Compound  System  Method  Remark  Result
amorphous gallium-zinc oxide (1:1 Ga:Zn)  O atom (bonded to 2 Ga and 1 Zn; 3.26 Å from the defect) at an O vacancy (charge 0; the missing O was bonded to 2 Ga and 1 Zn; nearest metals Ga at 1.4 Å, Zn at 1.9 Å, Ga at 2.0 Å, Ga at 3.3 Å and Ga at 3.4 Å)  LAK on r²SCAN geometries  such values missed their lab check; a learned potential made the glass  ¹⁷O QCC (C_Q) 4.69 MHz
amorphous In-Ga-Zn oxide (In:Ga:Zn = 5:1:3)  O atom (bonded to 3 In and 1 Zn; to 4 In without the defect; 2.65 Å from the defect) at an O vacancy holding one H (charge -1; as H on metal; the missing O was bonded to 2 In and 2 Zn; nearest metals Zn at 1.7 Å, Zn at 2.0 Å, In at 2.3 Å, In at 2.4 Å and Ga at 3.5 Å)  LAK on r²SCAN geometries  such values missed their lab check; a learned potential made the glass; it may ionize in a larger cell; metals trap two of the electrons, and in HSE06 such forms are almost never as stable as charge +1  ¹⁷O QCC (C_Q) -3.00 MHz
amorphous gallium-zinc oxide (1:5 Ga:Zn)  O atom (bonded to 1 Ga and 3 Zn; 3.26 Å from the defect) at interstitial H (charge -1; as H on metal; nearest metals Zn at 1.6 Å, Ga at 2.6 Å, Zn at 2.7 Å, Zn at 3.0 Å and Ga at 3.0 Å)  LAK on r²SCAN geometries  such values missed their lab check; a learned potential made the glass; usually not the lowest form at this charge; includes a lasting rearrangement of the glass  ¹⁷O QCC (C_Q) 2.57 MHz
amorphous In-Zn oxide (In:Zn = 1:3)  O atom (bonded to 1 In and 3 Zn at 2.01 to 2.10 Å), defect-free, quenched sample 6  LAK on r²SCAN geometries  such values missed their lab check; a learned potential made the glass; the sign means little, as η is near 1  ¹⁷O QCC (C_Q) -2.03 MHz
amorphous indium-gallium oxide (1:5 In:Ga)  O atom (bonded to 1 In and 2 Ga; 3.88 Å from the defect) at an O vacancy (charge +2; the missing O was bonded to 1 In and 2 Ga; nearest metals Ga at 1.9 Å, In at 2.2 Å, Ga at 2.3 Å, Ga at 3.2 Å and Ga at 3.3 Å)  LAK on r²SCAN geometries  such values missed their lab check; a learned potential made the glass  ¹⁷O QCC (C_Q) 5.03 MHz
amorphous gallium-zinc oxide (1:2 Ga:Zn)  O atom (bonded to 2 Ga and 1 Zn; to 3 Ga without the defect; 1.59 Å from the defect) at an O vacancy (charge +2; the missing O was bonded to 1 Ga and 2 Zn; nearest metals Zn at 2.0 Å, Ga at 2.0 Å, Zn at 2.2 Å, Ga at 3.2 Å and Zn at 3.2 Å)  HSE06 on r²SCAN geometries  such values missed their lab check; a learned potential made the glass; includes a lasting rearrangement of the glass  ¹⁷O QCC (C_Q) 6.16 MHz
amorphous gallium-zinc oxide (5:1 Ga:Zn)  O atom (bonded to 3 Ga and 1 Zn; 2.63 Å from the defect) at interstitial H (charge +1; as a hydroxyl; nearest metals Ga at 2.3 Å, Zn at 2.3 Å, Ga at 2.6 Å, Ga at 2.7 Å and Ga at 2.8 Å)  DFT-r2SCAN  such values missed their lab check; a learned potential made the glass; includes a lasting rearrangement of the glass; the sign means little, as η is near 1  ¹⁷O QCC (C_Q) -3.25 MHz; electric-field-gradient (EFG) asymmetry η 0.93
a-In–Ga–Zn–O with cation ratio In:Ga:Zn = 10:1:1  O atom (bonded to 2 In and 1 Ga; 3.47 Å from the defect) at interstitial H (charge -1; as H on metal; nearest metals In at 1.8 Å, Zn at 2.7 Å, In at 2.9 Å, In at 3.3 Å and Ga at 3.3 Å)  HSE06 on r²SCAN geometries  such values missed their lab check; a learned potential made the glass; the structure isn't a minimum in HSE06; usually not the lowest form at this charge  ¹⁷O QCC (C_Q) -5.14 MHz